{"formula": "Mg3CdO4", "sg": "Pm-3m", "case": "+2% biaxial strain in the (001) plane, other dimensions held", "xc": "BLYP", "electron band mass [m0]": 0.22}
{"formula": "ordered Al0.25In0.75Sb0.5As0.5", "sg": "No. 6", "xc": "DFT-r2SCAN", "remark": "doubtful: it includes the strain energy of another functional's geometry", "formation energy [eV atom⁻¹]": -0.32}
{"formula": "MoTiLi2O6", "sg": "No. 146", "case": "on the lattice of Li2SnMoO6", "xc": "DFT-r2SCAN", "calculated electronic band gap [eV]": 2.93}
{"formula": "Cr2Ta5WN8", "sg": "No. 12", "xc": "DFT-PBEsol", "N(E) within ~0.4 eV of E_F [states/eV per atom]": 0.429, "spin polarisation in the vicinity of the Fermi level [%]": -0.84, "maximum spin magnetic moment on a single atom [μB]": 0.539}
{"formula": "Sn3GeO8", "sg": "R-3", "xc": "DFT-PBE", "unit-cell parameter a [Å]": 7.103, "cell length c [Å]": 8.972, "density [g/cm3]": 7.076, "avg. NN distance r_NN [Å]": 1.998}
{"formula": "BAlP2", "sg": "No. 115", "case": "+4.5% shear strain between [110] and [001]", "xc": "DFT-PBEsol", "remark": "without LO-TO splitting", "highest phonon wavenumber at q = 0 (without LO–TO splitting) [cm^-1]": 671}
{"formula": "FeLa2CaO6", "sg": "No. 148", "case": "on the lattice of SrLa2FeO6", "xc": "rSCAN", "net spin moment [μB per atom]": 0.40}
{"formula": "NaCrO2", "sg": "C2/m", "case": "+3% biaxial strain in the (001) plane", "xc": "mBJ", "remark": "doubtful", "electron band mass [m0]": 1.87}
{"formula": "InGa3Al2Sb6", "sg": "Cm", "xc": "revTPSS", "remark": "doubtful: the gap is so narrow that the bands may be inverted", "electron band mass [m0]": 0.05}
{"formula": "Fe3Nb", "sg": "No. 225", "case": "on the lattice of NbW3", "xc": "DFT-PBEsol", "remark": "without LO-TO splitting", "highest phonon wavenumber at q = 0 (without LO–TO splitting) [cm^-1]": 168}
{"formula": "TiN", "sg": "P63/mmc", "case": "on the lattice of ZrN", "xc": "DFT (LDA)", "remark": "doubtful", "mean carrier speed at the Fermi energy [10⁵ m/s]": 2.954}
{"formula": "CrZrN2", "sg": "No. 166", "case": "at 6 GPa", "xc": "BLYP", "N(E) within ~0.2 eV of E_F [states/eV per atom]": 0.252, "mean carrier speed at the Fermi energy [10⁵ m/s]": 5.888, "spin polarisation in the vicinity of the Fermi level [%]": -69.87, "maximum spin magnetic moment on a single atom [μB]": 2.247}
{"formula": "MoWCSi", "sg": "No. 156", "case": "+2% biaxial strain in the (0001) plane", "xc": "DFT-PBE", "volume [Å3/atom]": 13.0}
{"formula": "InBP2", "sg": "No. 115", "case": "+2% biaxial strain in the (001) plane", "xc": "GW (G₀W₀@PBE)", "calculated E_g (direct) [eV]": 0.968}
{"formula": "ordered PbSi0.5Ge1.5", "sg": "No. 8", "case": "+3.6% uniaxial strain along [001]", "xc": "rSCAN", "N(E) within ~0.2 eV of E_F [states/eV per atom]": 0.087}
{"formula": "NbReS2Se2", "sg": "P-6m2", "xc": "PET-OMat-S (machine-learned potential)", "remark": "doubtful: it includes the strain energy of another functional's geometry", "formation energy [eV atom⁻¹]": -0.53}